DFT results

r2SCAN run on Bi2Pd2Ra (space group P4/nmm) finished: v_F (rms) = 5.17 10⁵ m/s, ω_p,mid/ω_p,min = 2.6
r2SCAN run on MnNbSi (space group P-62m) finished: v_F (rms) = 1.79 10⁵ m/s, squared plasma energy (ħω_p)² of the majority spin channel less that of the minority channel = 0.0 eV²
r2SCAN run on Nb3Co2Rh4B6 (space group P1) finished: v_F (rms) = 1.83 10⁵ m/s
r2SCAN run on PVW (space group Pnma) finished: v_F (rms) = 2.80 10⁵ m/s
r2SCAN run on CaGe2Ni2 (space group I4/mmm) finished: v_F (rms) = 5.44 10⁵ m/s
r2SCAN run on InTh (space group Cmcm) finished: v_F (rms) = 3.75 10⁵ m/s
r2SCAN run on GaIr2Si (space group Fm-3m) finished: v_F (rms) = 7.54 10⁵ m/s
r2SCAN run on NaO4Pt3 (space group Pm-3n) finished: v_F (rms) = 7.85 10⁵ m/s
r2SCAN run on Pd2Si3Y3 (space group Cmcm) finished: v_F (rms) = 4.04 10⁵ m/s
r2SCAN run on Nb5Si3 (space group I4/mcm) finished: v_F (rms) = 4.73 10⁵ m/s
r2SCAN run on Nb2Pd2Ta (space group I4/mmm) finished: v_F (rms) = 4.64 10⁵ m/s
r2SCAN run on Be2Ni2Ru (space group I4/mmm) finished: v_F (rms) = 4.45 10⁵ m/s
r2SCAN run on Fe3Ge (space group Pm-3m) finished: v_F (rms) = 6.46 10⁵ m/s, squared plasma energy (ħω_p)² of the majority spin channel less that of the minority channel = 25.1 eV²
r2SCAN run on hexagonal Fe3Sn finished: v_F (rms) = 5.09 10⁵ m/s, squared plasma energy (ħω_p)² of the majority spin channel less that of the minority channel = 19.6 eV²
r2SCAN run on GaZr3 (space group Pm-3m) finished: v_F (rms) = 4.59 10⁵ m/s
r2SCAN run on CuNiTi2 (space group Pmm2) finished: v_F (rms) = 2.68 10⁵ m/s